{"formula": "Ti3Te", "sg": "Pm-3n", "case": "under uniaxial strain of +2% in the [001] direction", "xc": "GGA-PBEsol", "calculated electronic band gap [eV]": 0.0}
{"formula": "Zr4WN4", "sg": "I4/m", "xc": "r²SCAN", "calculated electronic band gap [eV]": 0.0}
{"formula": "Ti2MoRh", "sg": "Fm-3m", "case": "same cell size and shape as Ti2MoCo", "xc": "HSE", "calculated electronic band gap [eV]": 0.0}
{"formula": "BaSrCa2Zn4Ge4", "sg": "C2/m", "xc": "SCAN", "calculated electronic band gap [eV]": 0.0}
{"formula": "MnCo2InN", "sg": "P4/mmm", "case": "under uniaxial strain of -0.8% in the [001] direction", "xc": "r²SCAN", "calculated electronic band gap [eV]": 0.0}
{"formula": "Ni3PdSn3", "sg": "Cm", "xc": "HSE12s", "calculated electronic band gap [eV]": 0.0}
{"formula": "KSrAs", "sg": "P4/nmm", "xc": "DD-RSH-CAM", "calculated electronic band gap [eV]": 1.7}
{"formula": "Au2Sn3Pb", "sg": "Pn-3m", "xc": "LAK", "calculated electronic band gap [eV]": 0.0}
{"formula": "LiClF6", "sg": "R-3", "xc": "GGA-PBEsol", "calculated electronic band gap [eV]": 3.2}
{"formula": "MgPbZn2Se2S2", "sg": "Cm", "xc": "HSE", "calculated electronic band gap [eV]": 1.8}
{"formula": "Bi2SiN2O2", "sg": "P-3m1", "xc": "HSEsol", "calculated electronic band gap [eV]": 1.8}
{"formula": "Fe4CoSn4", "sg": "I4/m", "xc": "PBEsol+DMFT", "calculated electronic band gap [eV]": 0.0}
{"formula": "SiH4", "sg": "C2/c", "xc": "HSE06+D3", "calculated electronic band gap [eV]": 7.6}
{"formula": "Na2ZnSiSe4", "sg": "I-4", "case": "at a pressure of 2 GPa", "xc": "CAM-B3LYP", "calculated electronic band gap [eV]": 6.0}
{"formula": "Mg2LaRh", "sg": "Cmcm", "xc": "LDA (VWN)", "calculated electronic band gap [eV]": 0.0}
{"formula": "LiAgC2", "sg": "P-6m2", "case": "biaxially strained by +3% in the (0001) plane, cell otherwise fixed", "xc": "HSE12", "calculated electronic band gap [eV]": 3.0}
{"formula": "alamosite (PbSiO3)", "xc": "HSE", "calculated electronic band gap [eV]": 4.3}
{"formula": "BiAs2Te3", "sg": "P-3m1", "case": "+2.4% shear, axes [1-100] and [0001]", "xc": "HSE06+D3(BJ)", "calculated electronic band gap [eV]": 0.2}
{"formula": "Nb3Mo3PbGe", "sg": "R3", "xc": "HSE", "calculated electronic band gap [eV]": 0.0}
{"formula": "PbVO3", "sg": "P21/m", "case": "nonmagnetic calculation", "xc": "HSE", "calculated electronic band gap [eV]": 0.0}
{"formula": "KNaLiCu3P2", "sg": "R3m", "xc": "SOGGA11-X", "calculated electronic band gap [eV]": 2.9}
{"formula": "PdAuCu3", "sg": "C2/c", "case": "+1.5% shear, axes [010] and [100]", "xc": "r²SCAN", "calculated electronic band gap [eV]": 0.0}
{"formula": "Ti2MnPd2CoAl2", "sg": "P-4m2", "xc": "HSE", "calculated electronic band gap [eV]": 0.0}
{"formula": "MgCd2Zn3Te6", "sg": "P3m1", "xc": "HSE12s", "calculated electronic band gap [eV]": 1.9}